Calculations on a zirconium substitutional on lanthanum in A-type lanthanum oxide (under the most favourable growth conditions for the dopant, Δμ_Zr = -0.11 eV and Δμ_La = -0.48 eV relative to the elemental phases) with r2SCAN with HSE06 band edges (remark: not checked against measurements) yield a formation energy with Fermi level at valence band top (charge -1) of 6.23 eV. With r2SCAN with HSE06 band edges, we obtain for Co on Sn's site in rutile SnO2 (space group P42/mnm) (in the growth that favours it most, with chemical potentials relative to the elements of -1.77 eV for Co and -3.41 eV for Sn) (remark: not checked against measurements) a formation energy with Fermi level at valence band top (charge +1) of 1.02 eV, a formation energy with Fermi level at valence band top (charge 0) of 1.84 eV, a formation energy with Fermi level at valence band top (charge -1) of 3.85 eV, a formation energy with Fermi level at valence band top (charge -2) of 7.05 eV and a formation energy with Fermi level in mid gap of 1.84 eV. Calculations on interstitial Mg in zinc-blende ZnSe (space group F-43m) (in the growth that favours it most, with chemical potentials relative to the elements of -1.24 eV for Mg) with r2SCAN with HSE06 band edges + a hydrogenic model with r2SCAN's band mass (remark: a lower state may be missing; not checked against measurements) yield a formation energy with Fermi level at valence band top (charge +1) of 1.47 eV and a formation energy with Fermi level at valence band top (charge 0) of 3.87 eV. With r2SCAN with HSE06 band edges, we obtain for copper in an interstitial position in rhombohedral lithium niobate (space group No. 161) (at the chemical-potential limit giving the lowest formation energy, Δμ(Cu) = 0 eV (elemental reference)) (remark: a lower state may be missing; an unsure finite-size correction; not checked against measurements) a formation energy with Fermi level at valence band top (charge +5) of -7.76 eV. Calculations on a tin substitutional on arsenic in ordered In₀.₇₅Al₀.₂₅As (space group No. 215) (ordered alloy, under the most favorable growth conditions for the defect, Δμ_Sn = 0 eV and Δμ_As = -0.72 eV relative to the elemental phases) with r2SCAN+rVV10 with HSE06 band edges (remark: not checked against measurements) yield a formation energy with Fermi level at valence band top (charge +1) of 1.13 eV, a formation energy with Fermi level at valence band top (charge 0) of 1.25 eV, a formation energy with Fermi level at valence band top (charge -1) of 1.79 eV and a formation energy with Fermi level in mid gap of 1.25 eV. Calculations on a selenium substitutional on oxygen in α-quartz silica (under the most favourable growth conditions for the dopant, Δμ_Se = -0.77 eV and Δμ_O = -4.53 eV relative to the elemental phases) with r2SCAN with HSE06 band edges (remark: not converged with the cell's size; not checked against measurements) yield a formation energy with Fermi level at valence band top (charge +1) of -0.87 eV, a formation energy with Fermi level at valence band top (charge 0) of 1.31 eV, a formation energy with Fermi level at valence band top (charge -1) of 9.40 eV, a formation energy with Fermi level at valence band top (charge -2) of 16.62 eV and a formation energy with Fermi level in mid gap of 1.31 eV. With r2SCAN+rVV10 with HSE06 band edges, we obtain for nickel in an interstitial position in t-tellurium (at the chemical-potential limit giving the lowest formation energy, Δμ(Ni) = -0.73 eV (elemental reference)) (remark: an unsure finite-size correction; a lower state may be missing; not checked against measurements) a formation energy with Fermi level at valence band top (charge +1) of 1.18 eV, a formation energy with Fermi level at valence band top (charge 0) of 1.32 eV and a formation energy with Fermi level in mid gap of 1.32 eV. Calculations on B on Sn's site in α-SnO (space group P4/nmm) (in the growth that favours it most, with chemical potentials relative to the elements of -2.13 eV for B and 0 eV for Sn) with r2SCAN+rVV10 with HSE06 band edges + a hydrogenic model with r2SCAN's band mass (remark: an unsure finite-size correction; not checked against measurements) yield a formation energy with Fermi level at valence band top (charge 0) of 1.95 eV. Calculations on titanium on a lattice site in cubic diamond (carbon) (under the most favourable growth conditions for the dopant, Δμ_Ti = -2.09 eV and Δμ_C = 0.12 eV relative to the elemental phases) with r2SCAN with HSE06 band edges (remark: not converged with the cell's size; not checked against measurements) yield a formation energy with Fermi level at valence band top (charge +1) of 10.81 eV, a formation energy with Fermi level at valence band top (charge 0) of 11.12 eV, a formation energy with Fermi level at valence band top (charge -1) of 15.36 eV, a formation energy with Fermi level at valence band top (charge -2) of 21.33 eV and a formation energy with Fermi level in mid gap of 11.12 eV. With r2SCAN+rVV10 with HSE06 band edges, we obtain for fluorine in an interstitial position in zinc-blende gallium antimonide (space group No. 216) (at the chemical-potential limit giving the lowest formation energy, Δμ(F) = -3.79 eV (elemental reference)) (remark: an unsure finite-size correction; a lower state may be missing; not checked against measurements) a formation energy with Fermi level at valence band top (charge +1) of 1.43 eV, a formation energy with Fermi level at valence band top (charge -1) of 1.69 eV and a formation energy with Fermi level in mid gap of 1.25 eV. Calculations on a titanium substitutional on gallium in CuAu-ordered Ga₀.₅Al₀.₅As (ordered alloy, under the most favorable growth conditions for the defect, Δμ_Ti = -1.32 eV and Δμ_Ga = -0.09 eV relative to the elemental phases) with r2SCAN with HSE06 band edges (remark: the defect may not keep this charge in a larger cell; not checked against measurements) yield a formation energy with Fermi level at valence band top (charge -2) of 5.91 eV. Calculations on a molybdenum substitutional on indium in zinc-blende indium arsenide (space group No. 216) (under the most favourable growth conditions for the dopant, Δμ_Mo = -0.35 eV and Δμ_In = -0.43 eV relative to the elemental phases) with r2SCAN+rVV10 with HSE06 band edges (remark: not checked against measurements) yield a formation energy with Fermi level at valence band top (charge +3) of 2.52 eV, a formation energy with Fermi level at valence band top (charge +1) of 1.65 eV and a formation energy with Fermi level in mid gap of 1.86 eV. With r2SCAN with HSE06 band edges + a polaron self-interaction correction, we obtain for B on Al's site in alpha-Al2O3 (space group R-3c) (in the growth that favours it most, with chemical potentials relative to the elements of -0.16 eV for B and -1.77 eV for Al) (remark: not checked against measurements) a formation energy with Fermi level at valence band top (charge +1) of 0.18 eV. Calculations on cobalt on a lattice site in diamond-cubic germanium (space group No. 227) (under the most favourable growth conditions for the dopant, Δμ_Co = -0.25 eV and Δμ_Ge = 0 eV relative to the elemental phases) with r2SCAN with HSE06 band edges (remark: an unsure finite-size correction; the defect may not keep this charge in a larger cell; not checked against measurements) yield a formation energy with Fermi level at valence band top (charge -3) of 4.16 eV. With r2SCAN with HSE06 band edges, we obtain for a phosphorus substitutional on magnesium in rutile magnesium fluoride (space group No. 136) (under the most favourable growth conditions for the dopant, Δμ_P = 0 eV and Δμ_Mg = -4.81 eV relative to the elemental phases) (remark: not checked against measurements) a formation energy with Fermi level at valence band top (charge +1) of -1.64 eV, a formation energy with Fermi level at valence band top (charge 0) of 4.47 eV, a formation energy with Fermi level at valence band top (charge -1) of 11.91 eV, a formation energy with Fermi level at valence band top (charge -2) of 19.58 eV and a formation energy with Fermi level in mid gap of 3.10 eV. Calculations on a lanthanum substitutional on tungsten in 2H-tungsten diselenide (each chemical potential set to the energy per atom of the pure element) with hybrid DFT (HSE06) (remark: not converged with the cell's size; a hybrid suits this metal reservoir poorly; not checked against measurements) yield a formation energy with Fermi level at valence band top (charge 0) of 1.23 eV and a formation energy with Fermi level at valence band top (charge -2) of 2.51 eV. Calculations on a tin substitutional on copper in cuprite cuprous oxide (under the most favourable growth conditions for the dopant, Δμ_Sn = -2.47 eV and Δμ_Cu = 0 eV relative to the elemental phases) with r2SCAN with HSE06 band edges (remark: not converged with the cell's size; not checked against measurements) yield a formation energy with Fermi level at valence band top (charge +1) of 1.95 eV, a formation energy with Fermi level at valence band top (charge 0) of 3.44 eV, a formation energy with Fermi level at valence band top (charge -1) of 5.37 eV and a formation energy with Fermi level in mid gap of 2.97 eV. With r2SCAN with HSE06 band edges, we obtain for chromium in an interstitial position in rhombohedral barium titanate (at the chemical-potential limit giving the lowest formation energy, Δμ(Cr) = 0 eV (elemental reference)) (remark: a lower state may be missing; not checked against measurements) a formation energy with Fermi level at valence band top (charge +4) of -5.62 eV, a formation energy with Fermi level at valence band top (charge +3) of -4.55 eV, a formation energy with Fermi level at valence band top (charge +2) of -2.86 eV and a formation energy with Fermi level in mid gap of 1.10 eV. With r2SCAN with HSE06 band edges, we obtain for Cr on Zr's site in HfZrO4 (space group P21) (an ordered alloy, in the growth that favours it most, with chemical potentials relative to the elements of -4.49 eV for Cr and -9.04 eV for Zr) (remark: not checked against measurements) a formation energy with Fermi level at valence band top (charge +2) of -0.95 eV, a formation energy with Fermi level at valence band top (charge +1) of -0.04 eV, a formation energy with Fermi level at valence band top (charge 0) of 1.39 eV, a formation energy with Fermi level at valence band top (charge -1) of 3.42 eV, a formation energy with Fermi level at valence band top (charge -2) of 7.86 eV and a formation energy with Fermi level at valence band top (charge -4) of 18.97 eV. With r2SCAN with HSE06 band edges, we obtain for an arsenic substitutional on oxygen in bixbyite scandium oxide (under the most favourable growth conditions for the dopant, Δμ_As = 0 eV and Δμ_O = -4.31 eV relative to the elemental phases) (remark: an unsure finite-size correction; not checked against measurements) a formation energy with Fermi level at valence band top (charge +5) of -7.58 eV and a formation energy with Fermi level at valence band top (charge +4) of -6.01 eV. With r2SCAN with HSE06 band edges + a hydrogenic model with r2SCAN's band mass, we obtain for tantalum in an interstitial position in alpha-gallium oxide (space group No. 167) (at the chemical-potential limit giving the lowest formation energy, Δμ(Ta) = -2.61 eV (elemental reference)) (remark: a lower state may be missing; not checked against measurements) a formation energy with Fermi level at valence band top (charge +2) of 0.10 eV, a formation energy with Fermi level at valence band top (charge +1) of 4.67 eV and a formation energy with Fermi level at valence band top (charge 0) of 9.29 eV. With r2SCAN with HSE06 band edges, we obtain for a potassium substitutional on aluminum in zinc-blende aluminum arsenide (space group No. 216) (under the most favourable growth conditions for the dopant, Δμ_K = -1.03 eV and Δμ_Al = -1.03 eV relative to the elemental phases) (remark: not converged with the cell's size; not checked against measurements) a formation energy with Fermi level at valence band top (charge +2) of 3.62 eV, a formation energy with Fermi level at valence band top (charge +1) of 3.45 eV, a formation energy with Fermi level at valence band top (charge 0) of 3.71 eV and a formation energy with Fermi level at valence band top (charge -2) of 6.25 eV. Calculations on ruthenium in an interstitial position in zircon-type hafnium silicate (at the chemical-potential limit giving the lowest formation energy, Δμ(Ru) = 0 eV (elemental reference)) with r2SCAN with HSE06 band edges (remark: a lower state may be missing; not checked against measurements) yield a formation energy with Fermi level at valence band top (charge +2) of -1.26 eV, a formation energy with Fermi level at valence band top (charge +1) of 2.65 eV, a formation energy with Fermi level at valence band top (charge 0) of 6.77 eV, a formation energy with Fermi level at valence band top (charge -1) of 11.97 eV, a formation energy with Fermi level at valence band top (charge -2) of 16.93 eV and a formation energy with Fermi level at valence band top (charge -3) of 24.05 eV. With r2SCAN+rVV10 with HSE06 band edges, we obtain for an oxygen substitutional on tellurium in rhombohedral germanium telluride (under the most favourable growth conditions for the dopant, Δμ_O = -2.85 eV and Δμ_Te = -0.08 eV relative to the elemental phases) (remark: not checked against measurements) a formation energy with Fermi level at valence band top (charge 0) of 1.75 eV, a formation energy with Fermi level at valence band top (charge -1) of 2.50 eV and a formation energy with Fermi level in mid gap of 1.75 eV. With r2SCAN with HSE06 band edges, we obtain for a lanthanum substitutional on indium in indium gallium zinc oxide (space group No. 160) (under the most favourable growth conditions for the dopant, Δμ_La = -7.9 eV and Δμ_In = -2.98 eV relative to the elemental phases) (remark: not checked against measurements) a formation energy with Fermi level at valence band top (charge 0) of 1.32 eV and a formation energy with Fermi level in mid gap of 1.32 eV. With r2SCAN with HSE06 band edges, we obtain for Ga on C's site in 4H-SiC (space group P63mc) (on the 2b site with 4 Si neighbours at a mean 1.88 Å, in the growth that favours it most, with chemical potentials relative to the elements of 0 eV for Ga and -0.59 eV for C) (remark: not converged with the cell's size; not checked against measurements) a formation energy with Fermi level at valence band top (charge +2) of 3.98 eV, a formation energy with Fermi level at valence band top (charge +1) of 4.70 eV, a formation energy with Fermi level at valence band top (charge 0) of 6.02 eV, a formation energy with Fermi level at valence band top (charge -1) of 7.82 eV and a formation energy with Fermi level in mid gap of 6.02 eV. With r2SCAN+rVV10 with HSE06 band edges, we obtain for iron in an interstitial position in h-boron nitride (at the chemical-potential limit giving the lowest formation energy, Δμ(Fe) = 0 eV (elemental reference)) (remark: a lower state may be missing; the defect may not keep this charge in a larger cell; not checked against measurements) a formation energy with Fermi level at valence band top (charge -2) of 15.11 eV. Calculations on an iron substitutional on indium in ordered In₀.₁₂₅Al₀.₈₇₅N (space group No. 8) (ordered alloy phase, chemical potential of iron set to -0.05 eV and of indium to 0 eV, measured from their elemental values) with r2SCAN with HSE06 band edges (remark: not checked against measurements) yield a formation energy with Fermi level at valence band top (charge +2) of -1.41 eV, a formation energy with Fermi level at valence band top (charge +1) of -1.04 eV, a formation energy with Fermi level at valence band top (charge 0) of -0.16 eV, a formation energy with Fermi level at valence band top (charge -1) of 3.53 eV and a formation energy with Fermi level in mid gap of -0.16 eV. With r2SCAN with HSE06 band edges, we obtain for a selenium substitutional on oxygen in periclase (magnesium oxide) (under the most favourable growth conditions for the dopant, Δμ_Se = -0.04 eV and Δμ_O = -3.04 eV relative to the elemental phases) (remark: not checked against measurements) a formation energy with Fermi level at valence band top (charge +2) of 2.62 eV, a formation energy with Fermi level at valence band top (charge +1) of 3.27 eV, a formation energy with Fermi level at valence band top (charge 0) of 4.57 eV and a formation energy with Fermi level in mid gap of 4.57 eV. With r2SCAN with HSE06 band edges, we obtain for an oxygen substitutional on arsenic in cubic boron arsenide (space group No. 216) (under the most favourable growth conditions for the dopant, Δμ_O = -4.07 eV and Δμ_As = 0 eV relative to the elemental phases) (remark: not checked against measurements) a formation energy with Fermi level at valence band top (charge +1) of 4.52 eV, a formation energy with Fermi level at valence band top (charge 0) of 4.88 eV, a formation energy with Fermi level at valence band top (charge -1) of 6.00 eV and a formation energy with Fermi level in mid gap of 4.88 eV. With r2SCAN with HSE06 band edges, we obtain for molybdenum in an interstitial position in ferroelectric lithium tantalate (at the chemical-potential limit giving the lowest formation energy, Δμ(Mo) = 0 eV (elemental reference)) (remark: a lower state may be missing; the guest may have taken a host atom's site; not checked against measurements) a formation energy with Fermi level at valence band top (charge +3) of -8.82 eV and a formation energy with Fermi level at valence band top (charge +2) of -4.71 eV. With r2SCAN with HSE06 band edges, we obtain for a nickel substitutional on aluminum in B3 aluminum phosphide (under the most favourable growth conditions for the dopant, Δμ_Ni = -0.66 eV and Δμ_Al = -1.19 eV relative to the elemental phases) (remark: not checked against measurements) a formation energy with Fermi level at valence band top (charge 0) of 1.93 eV, a formation energy with Fermi level at valence band top (charge -1) of 3.08 eV, a formation energy with Fermi level at valence band top (charge -2) of 5.40 eV and a formation energy with Fermi level in mid gap of 1.93 eV.